According to SevenNet-l3i5 (machine-learned potential), Mn2SSe in P-6m2 (-1% uniaxial strain along [1-100]) (remark: doubtful: it relaxed to a cell whose proportions differ from the given one's by over 8%) has an atomic volume of 17.9 Å3/atom.
According to GGA-PBEsol, Cd3MnAs2I2 in P3m1 has an a-axis lattice constant of 4.461 Å, a length of lattice vector c of 14.82 Å, a ρ_calc of 5.175 g cm⁻³, an average distance from each atom to its closest neighbor of 2.611 Å, a shortest center-to-vertex distance in the As coordination polyhedron of 2.398 Å and a longest As bond length in the first coordination shell of 2.580 Å.
At the PET-OMat-S (machine-learned potential) level, Heusler InCo2Fe (at 3 GPa) (remark: without LO-TO splitting) shows a highest Γ-point phonon frequency of 240 1/cm.
According to HSE06@PBE, a sheet of Pb5SnO6 (remark: doubtful) has a CBM depth below vacuum of 1.75 eV.
At the GGA-PBE level, Pt3Ti3Ge2Si in P3m1 shows an a-axis lattice constant of 4.212 Å, a length of lattice vector c of 10.33 Å, a ρ_calc of 9.440 g cm⁻³, an average distance from each atom to its closest neighbor of 2.561 Å, a shortest center-to-vertex distance in the Pt coordination polyhedron of 2.526 Å and a longest Pt bond length in the first coordination shell of 2.623 Å.
At the PET-OMat-S (machine-learned potential) level, Fe2CoPd2 in I4mm shows a ΔEf of -0.02 eV per atom.
According to MACE-MPA-0 (machine-learned potential), CSi5 in P3m1 has a ΔEf of 0.25 eV per atom.
According to PBE+D3(BJ), CuHFCl in R3m (+1% biaxial strain in the (0001) plane) has an atomic volume of 17.7 Å3/atom.